First-principles data

scandium aluminum nitride (Sc$_2$AlN$_3$) (No. 12) by PBEsol => K$_0$ 219 GPa
RbAgZrF6 (P312) by PBEsol => K$_0$ 21 GPa
barium oxide (Ba$_4$O$_3$) (No. 215) by LDA => K$_0$ 37 GPa
Cs$_2$Ca$_2$SbBi (No. 99) by HISS+SOC => K$_0$ 17 GPa
BiY$_3$S$_4$Se$_2$ (No. 6) by PET-OMAD-S+D3(BJ) (machine-learned potential) => K$_0$ 45 GPa
strontium cadmium sulfide (Sr$_4$CdS$_5$) (No. 139) by HSE06 => K$_0$ 54 GPa
TaTiCSe$_2$ (No. 156) by BEEF-vdW => K$_0$ 38 GPa
Mg-Co compound Mg$_4$Co (No. 87) by SevenNet-l3i5 (machine-learned potential) => K$_0$ 41 GPa